According to HSE06, Au at an interstitial site in baddeleyite-type hafnium dioxide (charge +2, spin 1/2, about Ci symmetry, nucleus: O with 1 Au at 2.09 Å and 3 Hf at 2.13 to 2.26 Å, 2.09 Å from the atom with the most spin, mean of 2 alike) (remark: this charge is never the stable one) has a net p spin on the atom (in its PAW sphere) of 0.119 electrons. At the HSE06 level, a substitutional Co impurity at the Ga site in indium gallium zinc oxide (InGaZnO4) (P2/m, no. 10) (Ga and Zn ordered in rows, charge +1, spin 3/2, about Cs symmetry, nucleus: O with 1 Co at 1.84 Å and 3 In at 2.31 to 2.32 Å, 1.84 Å from the atom with the most spin) (remark: the ground state is unsure) shows a net p spin on the atom (in its PAW sphere) of -0.051 electrons. At the HSE06 level, O on N's site in h-BN (P63/mmc) (at the measured lattice, charge 0, spin 1/2, about Cs symmetry, nucleus: O with 3 B at 1.44 to 1.61 Å, part of the defect, 1.61 Å from the atom with the most spin) shows a net p spin on the atom (in its PAW sphere) of 0.019 electrons. At the HSE06 level, interstitial H next to interstitial O in HfZrO4 (Pc) (polar orthorhombic phase, Hf and Zr in alternate (001) planes, charge 0, spin 1/2, about C1 symmetry, nucleus: O with 1 O at 2.05 Å, 2 Zr at 2.10 to 2.16 Å and 1 Hf at 2.20 Å, 2.05 Å from the atom with the most spin) (remark: this charge is never the stable one) shows a net p spin on the atom (in its PAW sphere) of 0.352 electrons. According to HSE06, a substitutional Sb impurity at the Al site in alpha-aluminium oxide (R-3c, no. 167) (charge -3, spin 1/2, about C1 symmetry, nucleus: O with 3 Al at 1.78 to 1.86 Å and 1 Sb at 2.34 Å, 2.34 Å from the atom with the most spin) (remark: this charge is never the stable one) has a net p spin on the atom (in its PAW sphere) of 0.072 electrons. According to HSE06, a substitutional As impurity at the O site in monoclinic gallia (charge 0, spin 1/2, on the O site with 3 Ga at a mean 1.91 Å, about Cs symmetry, nucleus: O with 3 Ga at 1.86 to 1.95 Å, 2.81 Å from the atom with the most spin, mean of 2 alike) (remark: this charge is never the stable one) has a net p spin on the atom (in its PAW sphere) of 0.047 electrons. At the HSE06 level, a pair made of a substitutional C impurity at the N site and a substitutional C impurity at the Si site in beta-trisilicon tetranitride (P63/m, no. 176) (charge +2, spin 1/2, on the N site with 3 Si at a mean 1.73 Å, about Cs symmetry, nucleus: N with 3 Si at 1.73 to 1.76 Å, 3.04 Å from the atom with the most spin, mean of 2 alike) shows a net p spin on the atom (in its PAW sphere) of 0.013 electrons. At the HSE06 level, N on O's site next to Si on In's site in bixbyite In2O3 (Ia-3) (charge +3, spin 1/2, on the In site with 6 O at a mean 2.19 Å, about C1 symmetry, nucleus: O with 1 N at 1.36 Å and 2 In at 2.31 to 2.35 Å, 1.36 Å from the atom with the most spin) shows a net p spin on the atom (in its PAW sphere) of 0.155 electrons. According to HSE06, a substitutional Al impurity at the Ti site in tetragonal strontium titanium oxide (charge +1, spin 1, about C1 symmetry, nucleus: O with 1 Al at 1.94 Å, 1 Ti at 2.15 Å and 3 Sr at 2.75 to 2.82 Å, with the most spin, mean of 2 alike) (remark: some of the distortion may be the host's own) has a net p spin on the atom (in its PAW sphere) of 0.589 electrons. At the HSE06 level, a pair made of a substitutional N impurity at the O site and F at an interstitial site in alpha-quartz silicon dioxide (P3221, no. 154) (charge -1, spin 1/2, about C1 symmetry, nucleus: N with 2 Si at 1.69 to 1.73 Å, part of the defect and with the most spin) shows a net p spin on the atom (in its PAW sphere) of 0.548 electrons. At the HSE06 level, a substitutional Sb impurity at the N site in hexagonal gallium(III) nitride (charge +2, spin 1, about C1 symmetry, nucleus: N with 4 Ga at 1.91 to 1.98 Å, 3.17 Å from the atom with the most spin) (remark: the ground state is unsure) shows a net p spin on the atom (in its PAW sphere) of 0.064 electrons. According to HSE06, N on O's site next to N on O's site in wurtzite ZnO (P63mc) (charge -1, spin 1/2, about Cs symmetry, nucleus: N with 4 Zn at 1.93 to 1.96 Å, part of the defect and with the most spin, mean of 2 alike) has a net p spin on the atom (in its PAW sphere) of 0.277 electrons.